First-principles data

monoclinic HfTiSnS6 (hafnium titanium tin sulfide) in Cm, #8
functional: PET-OMat-S+D3(BJ) (machine-learned potential)
E_f: -1.2 eV atom⁻¹

L12 AgPt3 in Pm-3m, #221
functional: PET-OMat-S (machine-learned potential)
E_f: 0.0 eV atom⁻¹

La2Ir4GaSi3 in P-4m2
functional: r2SCAN+SOC
N(E) within ~0.4 eV of E_F: 0.502 states/eV per atom

tetragonal WRu4Al3 intermetallic in I4/mmm, #139, neutral Al-on-W antisite defect, 32-atom cell
functional: r²SCAN
avg. 1NN radial relaxation around the defect (+ outward, − inward): -0.008 Å
largest host-atom relaxation distance: 0.049 Å

Ca2AgIn intermetallic, (100) surface slab, about 10 Å thick ({110} on the underlying cubic axes), with Sr for the outermost Ca
functional: HSE06
remark: doubtful
N(E) within ~0.2 eV of E_F: 0.567 states/eV per atom

tetragonal GaSn2Sb (gallium tin antimonide) in I-42d, #122, (1 1 0) surface, 4.5 Å film
functional: optB88-vdW
remark: doubtful: it includes the strain energy of another functional's geometry
surface formation energy: 0.5 J/m²

hexagonal InSn intermetallic in P-6m2, #187, (11-20) surface, 19.4 Å film
functional: r²SCAN
remark: doubtful
N(E) within ~0.2 eV of E_F: 0.557 states/eV per atom

orthorhombic MnPt5 intermetallic in Cmmm, #65
functional: PBEsol
N(E) within ~0.2 eV of E_F: 1.057 states/eV per atom
spin polarisation of the electronic states near the Fermi level: 22.37 %
G_Hill: 91.61 GPa
aggregate Young's modulus Y (VRH): 245.7 GPa
largest atomic spin magnetic moment: 3.727 μ_B
Poisson's ratio (Voigt–Reuss–Hill average): 0.341